First-principles data

BiTaO4 (P-1), Ir substituting for Ta (site 1 of 2), 1 in 4 by TASK -> net spin magnetic moment per cell 1.998 μB, highest spin magnetic moment among all atomic sites 1.112 μB
hafnium monoboride (Cmcm), (001) surface plane, 8.0 Å film by HSE06 hybrid DFT -> work function φ 3.3 eV
Mg2Cd3S5 (R3m), Cu substituting for Mg (site 1 of 2), 1 in 8 by r2SCAN meta-GGA -> lattice parameter a 4.091 angstrom, unit cell dimension c 49.74 angstrom, average distance from the impurity site to the 4 nearest atoms 2.346 angstrom, relative change in volume per atom -1.085 %
TaW3S4Se4 (Pm), Sb substituting for W (site 3 of 3), 1 in 6 by rVV10 -> substitution energy E_sub 4.2 eV
RbK2Cu3As2 (rubidium potassium copper arsenide) (R-3m), substitutional sulfur impurity at the arsenic site, 1 in 8 by r2SCAN meta-GGA -> lattice parameter a 5.764 angstrom, unit cell dimension c 20.62 angstrom, average distance from the impurity site to the 3 nearest atoms 2.258 angstrom, relative change in volume per atom -1.271 %
Nb-Al compound Nb3Al8 (C2/m), (100) surface plane, 13.8 Å film by r2SCAN meta-GGA -> mean nearest-neighbor separation 2.698 angstrom, vertical distance between the film's topmost and bottommost nuclei 13.03 angstrom, separation of the closest pair of atoms 2.651 angstrom
Sc3Rh (Pnma), (010) surface, 4.2 Å film by r²SCAN+SOC -> average DOS within approximately ±0.2 eV of the Fermi level 0.800 states/eV per atom
IrSnSe (P21/c) by optB86b-vdW -> electron effective mass 2.33 m0